Computed values

With r2SCAN meta-GGA, we obtain for Sc4PSe3 (space group Pm-3m) (+2% biaxial strain in the (111) plane) (remark: doubtful) a N(E) within ~0.2 eV of E_F of 0.492 states/eV per atom.
Calculations on AlHfC₂ (space group P4/mmm) (uniaxial strain ε = +2.4% along [001]) with HISS yield a N(E) within ~0.2 eV of E_F of 0.497 states/eV per atom, a mean Fermi speed of 4.887 10⁵ m/s, an E_strain of 6.597 meV atom⁻¹ and a uniaxial tensile stress (negative in compression) of 7.052 GPa.
With r2SCAN meta-GGA, we obtain for GaPt₂Sc (space group P6₃/mmc) a N(E) within ~0.2 eV of E_F of 0.555 states/eV per atom.
With SCAN, we obtain for Sc3RuCu2 (space group P4/mmm) a N(E) within ~0.2 eV of E_F of 0.603 states/eV per atom.
Calculations on PtMo (space group Amm2) with OFR2 yield a N(E) within ~0.2 eV of E_F of 0.699 states/eV per atom.
With vdW-DF3-opt2, we obtain for PdCd2 (space group P-3m1) a N(E) within ~0.2 eV of E_F of 0.363 states/eV per atom and a mean Fermi speed of 8.542 10⁵ m/s.
With rev-vdW-DF2, we obtain for VTa₅ (space group P4/mmm) (uniaxial strain ε = +3% along [110]) a N(E) within ~0.2 eV of E_F of 1.457 states/eV per atom, an E_strain of 8.011 meV atom⁻¹ and a uniaxial tensile stress (negative in compression) of 4.688 GPa.
Calculations on Ir₂CaSiGe (space group I4mm) with WC yield a N(E) within ~0.2 eV of E_F of 0.281 states/eV per atom.
Calculations on Cr₂La₂O₃Te₂ (space group I4/mmm) with LAK (remark: not the ground state) yield a N(E) within ~0.2 eV of E_F of 0.262 states/eV per atom, a spin polarization ratio near the Fermi energy of 100 % and a maximum site-projected spin moment of 3.696 μ_B.
Calculations on SnTaS₃Te (space group P3m1) with HSE06+D3(BJ) yield a N(E) within ~0.2 eV of E_F of 0.412 states/eV per atom.
With SCAN, we obtain for τ-manganese aluminum (space group P4/mmm) a N(E) within ~0.2 eV of E_F of 0.512 states/eV per atom, a mean Fermi speed of 5.247 10⁵ m/s, a spin polarization ratio near the Fermi energy of -47.64 % and a maximum site-projected spin moment of 2.778 μ_B. Measurements on MnAl (τ, P4/mmm) find an ordered moment of 1.94 μB (for Mn).
With r2SCAN meta-GGA, we obtain for Al₂NP (space group P4̄m2) (uniaxial strain ε = -0.8% along [100]) (remark: doubtful: the average over energy may be far from the value at the Fermi level itself, and can even change the other way) a N(E) within ~0.2 eV of E_F of 0.085 states/eV per atom.